Simulation summary

Within DD-PBE0 on HSE06 geometries, Mg on Zn's site next to a vacancy of Zn in wurtzite ZnO (P63mc) (charge 0, spin 1, about C1 symmetry, nucleus: Zn with 4 O at 1.93 to 2.01 Å, 2.01 Å from the atom with the most spin) (remark: the isotropic part lacks core polarization) is found to have an isotropic hyperfine coupling constant of ⁶⁷Zn of -9.13 MHz and a ⁶⁷Zn anisotropic hyperfine constant b (A∥ = a + 2b) of 1.15 MHz.